According to r²SCAN, Mg2Pd5In [Pbam] has a Re ε_r at 633 nm wavelength of -11 and an Im(ε) at 633 nm of 19.
At the r²SCAN+rVV10 level, Fr2K2OI2 [I4/mmm] shows a m_h (∥ ab) of 11 m₀ and a hole mass parallel to the c-axis of 2.5 m₀.
At the r²SCAN+rVV10 level, C14H11ClN2O4S [P21] shows a m_h* (3° from c*) of 5.2 m₀, a hole mass along the b-axis of 6.0 m₀ and a m_h at 3° to [100] of 31 m₀.
According to r²SCAN, Ti3Pd4Al2 [C2/m] has a (ρλ)_max (worst transport axis) of 35.8 ×10⁻¹⁶ Ω m².
At the r²SCAN+rVV10 level, AgBi2GeTe4 [P2/m] shows an average Ag Bader charge of 0.19 e, an average Bi Bader charge of 0.64 e, an average Ge Bader charge of 0.34 e and an average Te Bader charge of -0.45 e.
At the r²SCAN level, yttrium cobalt silicide (YCoSi2) [P21/m] shows an Y 4d orbital occupancy per atom of 2.3, a barycentre of the filled part of the Y 4d band referenced to the Fermi energy of -2.88 eV, a Co 3d orbital occupancy per atom of 8.0, a barycentre of the filled part of the Co 3d band referenced to the Fermi energy of -2.24 eV, a Si 3p orbital occupancy per atom of 2.9 and a barycentre of the filled part of the Si 3p band referenced to the Fermi energy of -3.85 eV.
At the r²SCAN+rVV10 level, C9H15NOS [P-1] shows an average atomic basin volume of carbon from Bader analysis of 9.5 Å^3, an average atomic basin volume of hydrogen from Bader analysis of 6.1 Å^3, an average atomic basin volume of oxygen from Bader analysis of 15.4 Å^3, an average atomic basin volume of nitrogen from Bader analysis of 9.8 Å^3 and an average atomic basin volume of sulfur from Bader analysis of 25.5 Å^3.
At the r²SCAN+rVV10 level, C18H26MgN8O10S2 [P-1] shows a DOS effective mass m_d* of the conduction band of 4.8 m₀, an effective density of states in the conduction band at 300 K of 2.6e+20 cm^-3, a gap to the next-higher conduction band of 0.15 eV, a m_dh* of 20 m₀, an effective density of states at the valence band edge at 300 K of 2.2e+21 cm^-3 and an energy separation between the two highest valence bands of 0.00 eV.
At the HSE level, rubidium cerium samarium selenide (Rb2CeSm2Se6) [C2/m] (remark: 4f levels left out) shows a theoretical E_g^dir of 2.14 eV.
According to r²SCAN+rVV10, Y9C4OI8 [Pmmn] has a colour parameter L* of 55, an a* of -3, a CIELAB b* of 1 and a CIELAB chroma of 3.
According to r²SCAN, the W-Mo-Cr compound WMo2Cr [F-43m] has a ratio of absorption cross-section to particle volume for a small sphere suspended in water at wavelengths of 400 to 700 nm of 8.4 μm²/μm³ and a ratio of absorption cross-section to particle volume for a small sphere suspended in water at wavelengths of 700 to 1350 nm of 3.4 μm²/μm³.
At the r²SCAN+rVV10 shifted to the HSE06 gap level, LiSrInAs2 [C2/m] shows a n_b(589 nm) of 3.27, a 589 nm refractive index for polarization 36° off the c-axis of 3.46 and a n(589 nm) at 45° from the a axis of 3.68.
At the r²SCAN level, Ca5Au5Zn2 [C2/m] shows a Re ε_r at 633 nm wavelength of -8.0 and an Im(ε) at 633 nm of 8.4.
At the r²SCAN level, Rh4Ir4Pt5 [I4/m] shows a ratio of absorption cross-section to particle volume for a small sphere suspended in water at wavelengths of 400 to 700 nm of 7.4 μm²/μm³ and a ratio of absorption cross-section to particle volume for a small sphere suspended in water at wavelengths of 700 to 1350 nm of 1.5 μm²/μm³.
At the r²SCAN+rVV10 level, cattiite (Mg3(PO4)2·22H2O) shows an enthalpy of formation of -1.38 eV per atom.
At the r²SCAN level, lanthanum magnesium palladium silicide (La3Mg2Pd2Si4) [Immm] shows an interband imaginary permittivity ε″ at 0.5 eV of 32, an interband imaginary permittivity ε″ at 0.75 eV of 33, an interband imaginary permittivity ε″ at 1 eV of 23, an interband imaginary permittivity ε″ at 1.25 eV of 21, an interband imaginary permittivity ε″ at 1.5 eV of 21 and an interband imaginary permittivity ε″ at 2 eV of 19.
According to r²SCAN shifted to the HSE06 gap, sodium scandium protactinium sulfide (Na2Sc2PaS6) [C2/m] has a n_∞ of 2.32, an electronic contribution to the dielectric constant of 5.36, a n at 589 nm of 2.09, a long-wavelength refractive-index anisotropy of 0.289, a refractive-index anisotropy at 589 nm of 0.110 and an E_onset (direct absorption, α = 1/μm) of 1.64 eV.
According to r²SCAN+rVV10, Ca3LaAs3 [P213] has a mean atomic volume of 26.1 A^3/atom.
At the r²SCAN+SOC level, yttrium indium bromide (YInBr6) [C2] shows an energy separation of the spin-split valence bands of 0.00 meV, a linear-in-k valence-band spin-splitting parameter of 0.10 eV Å, a magnitude of the conduction-band spin splitting of 0.00 meV and a spin-splitting parameter α of the conduction band of 0.07 eV Å.
At the r²SCAN level, strontium indium rhodium oxide (Sr2InRhO6) [Fm-3m] shows a highest zero-field quadrupole resonance frequency of the O nuclei of 1.90 MHz.
At the r²SCAN level, Fe3Ni2Rh3 [Immm] shows a magnetic moment of 1.81 Bohr magnetons per atom.
According to r²SCAN, MgIr3B2 [P6/mmm] has a 5d-projected local density of states at the Fermi level per eV per iridium atom of 0.20 and a 2p-projected local density of states at the Fermi level per eV per boron atom of 0.087.
According to HSE, SiH4Te [Amm2] has a theoretical E_g^dir of 3.28 eV, a theoretical band gap with SOC of 3.22 eV and a theoretical min. direct gap (incl. SOC) of 3.24 eV.
At the r²SCAN level, the Ag-Zn-Al compound Ag6Zn5Al [Cmmm] shows a Re ε_r at 633 nm wavelength of -5.7 and an Im(ε) at 633 nm of 10.
At the r²SCAN+rVV10 level, RbLaMnS3 [Cmcm] shows a splitting between the top valence band and the next same-spin band of 0.00 eV.
According to r²SCAN, half-Heusler ErAuPb has an average atomic basin volume of erbium from Bader analysis of 17.4 Å^3, an average atomic basin volume of gold from Bader analysis of 28.5 Å^3 and an average atomic basin volume of lead from Bader analysis of 30.6 Å^3.
According to HSE, francium yttrium fluoride (FrY3F10) [Fm-3m] has a theoretical E_gap of 9.14 eV.
According to r²SCAN, yttrium palladium gallium silicide (Y3PdGa3Si2) [P-62m] has a DOS at the Fermi level of 0.37 per eV per atom.
According to r²SCAN+rVV10, C20H12N2O4Pb [P-1] has an electron effective mass at 6° from the a axis of 1.8 m₀ and an electron effective mass at 19° from [1−10] of 5.8 m₀.
According to r²SCAN+U, bismuth nickel tin oxide (BiNi2SnO6) [R3] has a bulk modulus B_0 of 160 GPa.
According to r²SCAN+rVV10 shifted to the HSE06 gap, C17H16Br2N2 [P21] has a n_b(589 nm) of 1.79, a 589 nm refractive index for polarization 24° off the c-axis of 1.79 and a n(589 nm) at 17° from the a axis of 1.96.
According to r²SCAN+U, lithium vanadium bromide (Li2VBr4) [Cmmm] has a hole mass parallel to the c-axis of 4.6 m₀, a hole effective mass along a of 8.7 m₀ and a hole mass along the b-axis of 16 m₀.